DFT results

| Formula | Symmetry | Case | Method | Donor depth below Ec [eV] | Acceptor level above the VBM [eV] | Deepest defect level measured from the nearest band edge [eV] |
|---|---|---|---|---|---|---|
| BiScO3 | R3c | interstitial O | r2SCAN, against HSE06's band edges | 3.39 | 1.65 | 1.65 |